| Compound | Symmetry | System | Method | ε(0) |
|---|---|---|---|---|
| K$_{2}$S$_{3}$ | #36 | biaxially strained by +3% in the (001) plane | r2SCAN+D3(BJ)-ATM | 6.9 |
| ordered MgTi$_{0.5}$Hf$_{0.5}$O$_{3}$ | #146 | - | DFT (PBEsol) | 16.5 |